Calculated properties

Calculations on S2SeY3 (P-3m1) with DFT (r2SCAN) yield a 4d orbital population per Y atom (occupied states) of 2.2, a 4p orbital population per Se atom (occupied states) of 4.6, a DOS-weighted average of E − EF over occupied Se 4p states of -5.17 eV, a 3p orbital population per S atom (occupied states) of 4.6 and a DOS-weighted average of E − EF over occupied S 3p states of -5.65 eV.

Calculations on AuIrNb2 (P4/mmm) with DFT (r2SCAN) yield a mean atoms-in-molecules (AIM) charge on Nb of 1.08 e, a mean atoms-in-molecules (AIM) charge on Ir of -1.22 e and a mean atoms-in-molecules (AIM) charge on Au of -0.95 e.